Calculated properties

MACE-MPA-0 (machine-learned potential) run on MnAg3Zn4 in P4/mmm finished: K_0 = 82 GPa
HSE06 run on Sr2Pd4ZnSi3 in P-4m2 finished: K_0 = 98 GPa
PBEsol run on Ca2Zn4AlGa3 in C222 finished: K_0 = 66 GPa
PBEsol run on YAgAl in Imm2 finished: K_0 = 84 GPa
MACE-MPA-0 (machine-learned potential) run on Mn2Fe5Pt3 in P2/m finished: K_0 = 157 GPa
PBEsol run on Pd5Bi in Cmme finished: K_0 = 167 GPa
HSE06 run on SrPtSn2Ge in I4mm finished: K_0 = 75 GPa
PBEsol run on Sc2AsBi in P4/mmm finished: K_0 = 76 GPa
r2SCAN run on Nb2TaC2 in C2/c finished: K_0 = 245 GPa
HSE06 run on YSc2AlC in P4/mmm finished: K_0 = 99 GPa
PET-OMat-S (machine-learned potential) run on BiO2 in I4_1/amd finished: K_0 = 110 GPa
SG4 run on B1 InSe, pressure: 1.5 GPa finished: K_0 = 68 GPa [experiment: InSe (rock-salt, Fm-3m): bulk modulus 51.2 GPa (high-pressure phase, extrapolated to zero pressure, powder XRD)]
PBEsol run on Fe2InSi in P4/mmm, in the Fe2AlSi lattice finished: K_0 = 364 GPa
r2SCAN run on BaTa7O9 in P4/mmm finished: K_0 = 235 GPa
MACE-MPA-0 (machine-learned potential) run on Ca3Ni2O6 in R-3c finished: K_0 = 124 GPa
PBEsol run on BaZn2Si in Pmmn finished: K_0 = 53 GPa
MACE-MPA-0 (machine-learned potential) run on Mg5TeSe4 in Immm finished: K_0 = 58 GPa
PBEsol run on TaRu3 in Pm-3m finished: K_0 = 303 GPa
r2SCAN run on ZrCo5 in F-43m finished: K_0 = 177 GPa
PET-OMat-S (machine-learned potential) run on Ti4GaSiC2 in P-6m2 finished: K_0 = 144 GPa
HSE06 run on VNb3C2N2 in P3m1 finished: K_0 = 317 GPa
PET-MAD-S 1.6 (machine-learned potential) run on In2Al5As6Sb in R3m finished: K_0 = 62 GPa
HSE06 run on Mg3LaSc2 in P4/mmm finished: K_0 = 43 GPa
r2SCAN run on GeTe3 in P4/mmm finished: K_0 = 53 GPa
PET-OMAD-S (machine-learned potential) run on CuInGa4Se8 in P-42m finished: K_0 = 40 GPa
HSE06 run on GaB2NSb2 in P3m1 finished: K_0 = 110 GPa
PBEsol run on LaPtGeSi in Cmcm finished: K_0 = 118 GPa
rVV10 run on Ge6H12N3OP in R3m finished: K_0 = 13 GPa
r2SCAN run on Hf6CuAuAl4 in I4/mmm finished: K_0 = 124 GPa
PBEsol run on ScCoC2 in Amm2 finished: K_0 = 197 GPa
r2SCAN run on Sc2TaMn in Imm2 finished: K_0 = 107 GPa
MACE-MPA-0 (machine-learned potential) run on Mg6Ni2Ag in P-3m1, in the Mg6Ir2Ag lattice finished: K_0 = 63 GPa